Simulation summary

According to rev-vdW-DF2, the band of the C-H stretch of CH bonded to two C and Ru (the lower in wavenumber of 2 such; 3 modes per cell) at the reacting site after the step Ru(chd)(CO)3 → Ru(chd)(CO)2* + CO (chd = 1,3-cyclohexadiene) on hydroxylated alpha-Al2O3 (0001) carrying 15.3 × 10¹⁴ bridging OH/cm² (cell area 1.4 nm²) (remark: not checked against measurements; the product may have lower forms) has an I_IR per cell (E ⊥ surface) of 9.1 km/mol.
At the GGA-PBEsol level, the band of the antisymmetric C-H stretch of CH3 bonded to O (the lower in wavenumber of 2 such; one mode per cell) at the reacting site after the step O-H* + O-Hf(OMe)3* → (O)2Hf(OMe)2* + MeOH (earlier: Hf(OMe)4 monomer binds at O-H and loses OMe as MeOH) on amorphous SiO2 with a surface OH density of 4.1 nm⁻² (cell area 1.5 nm²) (remark: not checked against measurements; one small patch, and a learned potential made the glass; the product may have lower forms) shows an I_IR per cell (E ⊥ surface) of 24 km/mol.